Ni at the [1̄11] Σ13 (431) symmetric tilt grain boundary in bcc Mo, 1 solute atom per 1.01 nm²
functional: DFT-PBEsol
remark: only its sign in r2SCAN was checked against measurements
Rice-Wang change in the work of separation per solute atom (negative if embrittling) (solute at its most stable site on either fracture surface): -0.20 eV

Ta_Cu at the (112)[11̄0] symmetric tilt grain boundary in θ-CuAl₂, 1 solute atom per 0.83 nm²
functional: DFT-PBEsol
remark: not checked against measurements; may depend strongly on the coverage; the fracture surfaces are metastable
Rice-Wang change in the work of separation per solute atom (negative if embrittling) (solute at its most stable site on either fracture surface): 0.12 eV

Sn at the Ru/TiN coincidence phase boundary, (0001) plane of Ru against the Ti-terminated (111) plane of TiN, areal solute density 1/1.01 nm⁻², commensurate 16:13 surface cells, θ = 13.9°, ε(TiN) = 0.3%, 0.3%
functional: DFT-r2SCAN
remark: this method missed its lab check; an idealized interface, with no sites tried inside the TiN; the conductor would break within itself first
Rice-Wang change in the work of separation per solute atom (negative if embrittling) (solute on the Ru fracture surface): -1.73 eV
change in the work of separation per area (solute on the Ru fracture surface): -0.27 J/m²

Ti substituting for Ni at the coincidence interface of NiAl(110) with Ru(0001), one solute atom per 0.93 nm², matched at 8:15 surface cells, rotated by 30°, Ru strained by -0.2% and -2.2%
functional: DFT-PBEsol
remark: the same calculation in r2SCAN missed its lab check; an idealized interface, with no sites tried inside the Ru; the conductor would break within itself first
Rice-Wang change in the work of separation per solute atom (negative if embrittling) (solute on the Ru fracture surface): 0.37 eV

P at the Σ13 (510)[001] symmetric tilt grain boundary in fcc Cu, 1 solute atom per 0.98 nm²
functional: RPBE
remark: only its sign in r2SCAN was checked against measurements
Rice-Wang change in the work of separation per solute atom (negative if embrittling) (solute left where the cleavage finds it): -0.62 eV

Ta_Co substitutional defect at the coincidence interface of CoSi₂(111) terminated by Si and two graphene layers, one solute per 1.10 nm² of interface, 3:7 surface-cell match, rotation angle 10.9°, graphene under 0.1% and 0.1% in-plane strain
functional: rev-vdW-DF2
remark: the same calculation in r2SCAN missed its lab check; an idealized interface, with no sites tried inside the graphene; a lower, rearranged form isn't counted
Rice-Wang change in the work of separation per solute atom (negative if embrittling) (solute on the CoSi2 fracture surface): -0.01 eV

C_Si at the coincidence interface of tetragonal MoSi₂(110) with TiN(001), areal solute density 1/1.06 nm⁻², commensurate 6:12 surface cells, θ = 1.7°, ε(TiN) = 2.7%, -3.8%
functional: DFT-PBEsol
remark: the same calculation in r2SCAN missed its lab check; an idealized interface, with no sites tried inside the TiN
Rice-Wang change in the work of separation per solute atom (negative if embrittling) (solute on the TiN fracture surface): 2.10 eV

In at the Mo(110)/bcc Ta(110) coincidence interface, one solute atom per 0.63 nm², with Ta strained 1.1% and 1.1% to fit a 9:8 surface-cell match at 19.5° rotation
functional: DFT-PBEsol
remark: the same calculation in r2SCAN missed its lab check; an idealized interface, with no sites tried inside the Ta; an atom of the conductor has entered the other material
Rice-Wang change in the work of separation per solute atom (negative if embrittling) (solute on the Ta fracture surface): -1.36 eV

ruthenium substituted for silicon at the coincidence interface between silicon-terminated CoSi₂(111) and nitrogen-terminated WC-structured TaN(0001), areal solute density 1/0.86 nm⁻², commensurate 7:12 surface cells, θ = 10.9°, ε(TaN) = -2.2%, -2.2%
functional: DFT-PBEsol
remark: the same calculation in r2SCAN missed its lab check; an idealized interface, with no sites tried inside the TaN; a lower structure may exist; the clean interface may be only metastable; the conductor would break within itself first; the fracture surfaces are metastable
Rice-Wang change in the work of separation per solute atom (negative if embrittling) (solute on the CoSi2 fracture surface): -0.26 eV

Bi at the coincidence interface of Cu(111) with Al-terminated wurtzite AlN(0001), one solute atom per 0.72 nm², matched at 13:9 surface cells, rotated by 13.9°, AlN strained by -2.2% and -2.2%
functional: DFT-PBEsol
remark: the same calculation in r2SCAN missed its lab check; an idealized interface, with no sites tried inside the AlN; the conductor would break within itself first
Rice-Wang change in the work of separation per solute atom (negative if embrittling) (solute on the Cu fracture surface): -1.85 eV

Ti-for-Sc substitution at the Al₃Sc(111)‖3C-SiC(111) (Si-terminated) coincidence interface, areal solute density 1/1.16 nm⁻², commensurate 4:13 surface cells, θ = 13.9°, ε(SiC) = 4.1%, 4.1%
functional: DFT-PBEsol
remark: the same calculation in r2SCAN missed its lab check; an idealized interface, with no sites tried inside the SiC; the conductor would break within itself first; includes a transfer of charge that parted faces wouldn't have
Rice-Wang change in the work of separation per solute atom (negative if embrittling) (solute on the SiC fracture surface): 2.51 eV

interstitial boron at the coincidence interface of MoSi₂(110) (tetragonal) with Ru(0001), one solute atom per 1.24 nm², with Ru strained 1.6% and 1.3% to fit a 7:19 surface-cell match at 4.2° rotation
functional: RPBE
remark: the same calculation in r2SCAN missed its lab check; an idealized interface, with no sites tried inside the Ru; the conductor would break within itself first
Rice-Wang change in the work of separation per solute atom (negative if embrittling) (solute on the Ru fracture surface): -0.48 eV

Zr-doped Al Σ5 (310)[001] symmetric tilt grain boundary (fcc), 1 solute atom per 1.01 nm²
functional: RPBE
remark: only its sign in r2SCAN was checked against measurements; may depend on the cell's size
Rice-Wang change in the work of separation per solute atom (negative if embrittling) (solute at its most stable site on either fracture surface): 0.65 eV

Mn substituting for Al at the coincidence interface of RuAl(110) with Ta-terminated WC-type TaN(0001), one solute atom per 1.51 nm², matched at 6:10 surface cells, rotated by 24.7°, TaN strained by 1.6% and -0.5%
functional: DFT-PBEsol
remark: the same calculation in r2SCAN missed its lab check; an idealized interface, with no sites tried inside the TaN; the conductor would break within itself first
Rice-Wang change in the work of separation per solute atom (negative if embrittling) (solute on the RuAl fracture surface): -0.05 eV

Ge-segregated Mo(110)/Ru(0001) coincidence interface, one solute atom per 1.05 nm², with Ru strained 3% and 0.9% to fit a 15:16 surface-cell match at 24.7° rotation
functional: DFT-PBEsol
remark: the same calculation in r2SCAN missed its lab check; an idealized interface, with no sites tried inside the Ru
Rice-Wang change in the work of separation per solute atom (negative if embrittling) (solute on the Mo fracture surface): -1.01 eV

Co in the symmetric tilt Σ3(112)/[11̄0] GB of fcc Rh, 1 solute atom per 0.71 nm²
functional: DFT-r2SCAN
remark: only its sign was checked against measurements
Rice-Wang change in the work of separation per solute atom (negative if embrittling) (solute at its most stable site on either fracture surface): -0.16 eV
change in the work of separation per area (solute at its most stable site on either fracture surface): -0.04 J/m²

silver segregated at the Ru(0001)∥O-terminated α-quartz SiO₂(0001) coincidence interface, areal solute density 1/0.82 nm⁻², commensurate 13:4 surface cells, θ = 13.9°, ε(SiO₂) = -0.9%, -0.9%
functional: DFT-r2SCAN
remark: this method missed its lab check; an idealized interface, with no sites tried inside the SiO2; the fracture surfaces are metastable; the bare oxygen-rich face may have a lower form
Rice-Wang change in the work of separation per solute atom (negative if embrittling) (solute on the Ru fracture surface): -0.26 eV
change in the work of separation per area (solute on the Ru fracture surface): -0.05 J/m²

B at the Σ11 (113)[11̄0] STGB in bcc W, 1 solute atom per 1.00 nm²
functional: RPBE
remark: only its sign in r2SCAN was checked against measurements
Rice-Wang change in the work of separation per solute atom (negative if embrittling) (solute left where the cleavage finds it): 0.74 eV

P substituting for Al at the coincidence interface of Al-terminated θ-CuAl2(001) with Ti(0001), one solute atom per 1.08 nm², matched at 3:15 surface cells, rotated by 15°, Ti strained by 0.1% and -3.6%
functional: RPBE
remark: the same calculation in r2SCAN missed its lab check; an idealized interface, with no sites tried inside the Ti; the partner has distorted; may depend strongly on the coverage; the interface was relaxed in a higher electronic state; the conductor would break within itself first; the fracture surfaces are metastable
Rice-Wang change in the work of separation per solute atom (negative if embrittling) (solute on the Ti fracture surface): -0.88 eV

Ni at the coincidence interface of Mo(110) with N-terminated wurtzite AlN(000-1), one solute atom per 0.84 nm², matched at 6:5 surface cells, rotated by 19.5°, AlN strained by 1.4% and -0.6%
functional: RPBE
remark: the same calculation in r2SCAN missed its lab check; an idealized interface, with no sites tried inside the AlN; includes a transfer of charge that parted faces wouldn't have
Rice-Wang change in the work of separation per solute atom (negative if embrittling) (solute on the AlN fracture surface): -0.61 eV

Mn on an interfacial Si site (coherent interface, C54 TiSi₂(001) / O-terminated α-quartz SiO₂(0001)), interfacial area of 0.59 nm² per solute, 1:1 surface-cell matching, rotated 0.1°, strains of -2.9% and -3.4% applied to SiO₂, a the shortest and c the longest lattice axis
functional: DFT-r2SCAN
remark: this method missed its lab check; an idealized interface, with no sites tried inside the SiO2; may depend strongly on the coverage; the host has moments that may be an artifact; the conductor would break within itself first; the fracture surfaces are metastable; the bare oxygen-rich face may have a lower form
Rice-Wang change in the work of separation per solute atom (negative if embrittling) (solute on the TiSi2 fracture surface): 0.19 eV
change in the work of separation per area (solute on the TiSi2 fracture surface): 0.05 J/m²

Zn at the coincidence interface of Mo(110) with two sheets of graphene, one solute per 1.12 nm² of interface, 16:22 surface-cell match, rotation angle 6.2°, graphene under -0.1% and -2.6% in-plane strain
functional: rev-vdW-DF2
remark: the same calculation in r2SCAN missed its lab check; an idealized interface, with no sites tried inside the graphene
Rice-Wang change in the work of separation per solute atom (negative if embrittling) (solute on the Mo fracture surface): -0.18 eV

substitutional Cu on an Mo site at the coincidence interface between tetragonal MoSi₂(110) and N-terminated hexagonal wurtzite AlN(0001̄), areal solute density 1/0.71 nm⁻², commensurate 4:9 surface cells, θ = 0.1°, ε(AlN) = -2.8%, -3.1%
functional: DFT-PBEsol
remark: the same calculation in r2SCAN missed its lab check; an idealized interface, with no sites tried inside the AlN; may depend strongly on the coverage; the conductor would break within itself first; the fracture surfaces are metastable; includes a transfer of charge that parted faces wouldn't have
Rice-Wang change in the work of separation per solute atom (negative if embrittling) (solute on the AlN fracture surface): -2.14 eV

Co on the Ti site at the (113) twin boundary in C54 TiSi₂, area per solute 0.72 nm², axis convention a < b < c
functional: DFT-PBEsol
remark: not checked against measurements; the fracture surfaces are metastable
Rice-Wang change in the work of separation per solute atom (negative if embrittling) (solute at its most stable site on either fracture surface): -0.03 eV